crystal	symmetry	system	theory	remark	result	observed
wurtzite BeO	P6$_3$mc, hexagonal	vacant beryllium site ($\mathrm{Va_{Be}}$), net spin 2 μB at charge 0 and 1 μB at charge -1	DD-r2SCAN	-	transition level above valence band (0/-1) 2.96 eV; transition level below conduction band (0/-1) 8.75 eV	-
single Ga interstitial in amorphous SiO$_2$ containing one OH group for every six Si atoms	-	mean over cells' lowest sites	r2SCAN+rVV10 on r2SCAN geometries	not checked against measurements; the glass is a bond-switching model	transition level above valence band (+3/+1) 0.58 eV; transition level above valence band (+1/0) 4.31 eV	-
rhombohedral BaTiO$_3$	-	tungsten dopant on a titanium site ($\mathrm{W_{Ti}}$)	HSE06	spin-orbit coupling matters here, and is left out; less sure for a partly filled d or f shell; the host's gap is unsure	transition level above valence band (+2/+1) 3.31 eV; transition level below conduction band (+2/+1) 0.85 eV	-
β-Ga$_2$O$_3$	-	beryllium-carbon pair ($\mathrm{Be_{Ga}}$–$\mathrm{C_{O}}$), in its lowest form at each charge	r²SCAN	its two charges lie on unlike sites or axes; not checked against measurements	transition level above valence band (+3/+1) 1.99 eV; pressure coefficient of the transition level's height above the valence band (+3/+1) -3 meV/GPa; pressure coefficient of the transition level's depth below the conduction band (+3/+1) 48 meV/GPa	-
N adatom on free-standing monolayer WSi$_2$N$_4$	-	-	rev-vdW-DF2	such values missed their lab check	transition level above valence band (+1/0) -0.58 eV; transition level below conduction band (+1/0) 2.66 eV; transition level relative to the vacuum level (+1/0) -5.93 eV; transition level above valence band (0/-1) 0.78 eV; transition level below conduction band (0/-1) 1.29 eV; transition level relative to the vacuum level (0/-1) -4.56 eV	-
zinc-blende InP	-	chromium dopant on an indium site ($\mathrm{Cr_{In}}$), in its lowest form at each charge	HSE06	-	transition level above valence band (0/-1) 0.78 eV; pressure coefficient of the transition level's height above the valence band (0/-1) 22 meV/GPa; pressure coefficient of the transition level's depth below the conduction band (0/-1) 66 meV/GPa	InP (F-43m): defect level above the valence band = 0.94 eV (for Cr, single acceptor (0/-))
quartz (SiO$_2$)	P3$_2$21, trigonal	sulfur-oxygen pair ($\mathrm{S_{O}}$–$\mathrm{O_{i}}$), in its lowest form at each charge	r²SCAN	not checked against measurements	transition level above valence band (+1/0) 1.58 eV; pressure coefficient of the transition level's height above the valence band (+1/0) 31 meV/GPa; pressure coefficient of the transition level's depth below the conduction band (+1/0) 62 meV/GPa	-
cubic In$_2$O$_3$	-	magnesium-tin pair ($\mathrm{Mg_{In}}$–$\mathrm{Sn_{In}}$), in its lowest form at each charge	DD-r2SCAN	not checked against measurements	transition level above valence band (+1/0) 1.01 eV; pressure coefficient of the transition level's height above the valence band (+1/0) -7 meV/GPa; pressure coefficient of the transition level's depth below the conduction band (+1/0) 42 meV/GPa	-
GaAl$_3$P$_4$	P$\bar{4}$3m, cubic	magnesium at an interstitial site ($\mathrm{Mg_{i}}$), an ordered alloy	HSE06	a lower state may be missing; this method missed its lab check	transition level above valence band (+2/0) 1.80 eV; transition level below conduction band (+2/0) 0.51 eV	-
GaAlSb$_2$	P$\bar{4}$m2, tetragonal	carbon dopant on an aluminum site ($\mathrm{C_{Al}}$), an ordered alloy	G0W0@r2SCAN + r2SCAN+rVV10 relaxation energies	spin-orbit coupling matters here, and is left out; a charge may not be stable; not converged with the cell's size; not checked against measurements	transition level above valence band (0/-1) 1.07 eV	-
zinc-blende GaAs	-	zirconium dopant on a gallium site ($\mathrm{Zr_{Ga}}$), in its lowest form at each charge	DD-r2SCAN	-	transition level above valence band (+1/0) 1.04 eV; pressure coefficient of the transition level's height above the valence band (+1/0) -4 meV/GPa; pressure coefficient of the transition level's depth below the conduction band (+1/0) 118 meV/GPa	-
anatase TiO$_2$	-	selenium dopant on an oxygen site ($\mathrm{Se_{O}}$)	r2SCAN with HSE06 band edges	the host's gap is unsure	transition level above valence band (+4/+2) 2.31 eV; transition level below conduction band (+4/+2) 1.32 eV	-
diamond cubic Si	Fd$\bar{3}$m, cubic	gold-boron pair ($\mathrm{Au_{Si}}$–$\mathrm{B_{Si}}$), in its lowest form at each charge	r²SCAN	the spin is unsure; the pair may not be bound	transition level above valence band (0/-1) 0.44 eV; pressure coefficient of the transition level's height above the valence band (0/-1) 11 meV/GPa; pressure coefficient of the transition level's depth below the conduction band (0/-1) -28 meV/GPa	-
zinc-blende GaP	F-43m	Zr on Ga's site, net spin 1 μB at charge 0 and 2 μB at charge -1	HSE06	-	transition level above valence band (0/-1) 1.97 eV; transition level below conduction band (0/-1) 0.28 eV	-
4H-SiC	-	chlorine-hydrogen pair ($\mathrm{Cl_{C}}$–$\mathrm{H_{i}}$), on the quasi-cubic site of C, net spin 1 μB at charge +1 and 0 μB at charge 0, in a metastable form at charge 0	HSE06	depends on the cell's size	transition level above valence band (+1/0) 2.69 eV; transition level below conduction band (+1/0) 0.45 eV	-
Zn$_4$SeS$_3$	P$\bar{4}$3m, cubic	tungsten dopant on a zinc site ($\mathrm{W_{Zn}}$), an ordered alloy	DD-RSH-CAM	spin-orbit coupling matters here, and is left out; less sure for a partly filled d or f shell	transition level above valence band (+2/+1) 1.72 eV; transition level below conduction band (+2/+1) 1.99 eV; transition level above valence band (+1/0) 2.42 eV; transition level below conduction band (+1/0) 1.29 eV; transition level above valence band (0/-1) 3.38 eV; transition level below conduction band (0/-1) 0.32 eV	-
Mg on Mo's site in free-standing monolayer 2H-MoSe2	-	-	HSE06	a charge is only barely stable; such values missed their lab check	transition level above valence band (+1/0) 0.07 eV; transition level below conduction band (+1/0) 1.90 eV; transition level relative to the vacuum level (+1/0) -5.65 eV	-
MgZnSe2	P-4m2	Sb on Zn's site, an ordered alloy	DD-RSH-CAM	-	transition level above valence band (+3/+2) 0.49 eV; transition level below conduction band (+3/+2) 3.26 eV; transition level above valence band (+2/+1) 0.96 eV; transition level below conduction band (+2/+1) 2.79 eV; transition level above valence band (+1/0) 2.45 eV; transition level below conduction band (+1/0) 1.30 eV	-
Mg$_3$CdTe$_4$	P$\bar{4}$3m, cubic	yttrium dopant on a magnesium site ($\mathrm{Y_{Mg}}$), an ordered alloy	G0W0@r2SCAN + r2SCAN+rVV10 relaxation energies	the carriers may be the host's own; spin-orbit coupling matters here, and is left out; less sure for a partly filled d or f shell; the host's gap may be too narrow; not converged with the cell's size; not checked against measurements	transition level above valence band (+1/-1) 2.86 eV	-
wurtzite AlN	P63mc	Be on Al's site next to Si on Al's site, in its lowest form at each charge	HSE06	its two charges lie on unlike sites or axes; not checked against measurements	transition level above valence band (+1/0) 0.45 eV; pressure coefficient of the transition level's height above the valence band (+1/0) -17 meV/GPa; pressure coefficient of the transition level's depth below the conduction band (+1/0) 61 meV/GPa	-
P on S's site in free-standing monolayer MoS2 (2H) under 4% biaxial tension	-	-	dielectric-dependent range-separated hybrid r2SCAN	such values missed their lab check	transition level above valence band (0/-1) 0.83 eV; transition level below conduction band (0/-1) 0.92 eV; transition level relative to the vacuum level (0/-1) -5.53 eV	-
InGaZnO$_4$	P2/m, monoclinic	gallium-zinc pair ($\mathrm{Ga_{Zn}}$–$\mathrm{Zn_{Ga}}$), with its cations ordered, net spin 1 μB at charge +1 and 0 μB at charge 0, in a metastable form at charge 0	r²SCAN	one charge would lose its carrier to a band; this method missed its lab check	transition level above valence band (+1/0) -0.07 eV; transition level below conduction band (+1/0) 1.87 eV	-
wurtzite GaN	P6$_3$mc, hexagonal	fluorine-vacancy pair ($\mathrm{F_{N}}$–$\mathrm{Va_{Ga}}$), in its lowest form at each charge	HSE06	not checked against measurements	transition level above valence band (0/-1) 1.56 eV; pressure coefficient of the transition level's height above the valence band (0/-1) -1 meV/GPa; pressure coefficient of the transition level's depth below the conduction band (0/-1) 39 meV/GPa	-
alpha-Al$_2$O$_3$	-	tantalum at an interstitial site ($\mathrm{Ta_{i}}$), net spin 1 μB at charge 0 and 2 μB at charge -1, in a metastable form at charge 0	HISS	one charge is never the lowest (negative U); the spin is unsure; this method missed its lab check	transition level above valence band (0/-1) 8.01 eV; transition level below conduction band (0/-1) 1.44 eV	-